Computed values

formula	space group	system	functional	ΔH relative to BCC [meV per atom]
manganese metal	Fm-3m	at 6 GPa	MEAM (force field)	-8.170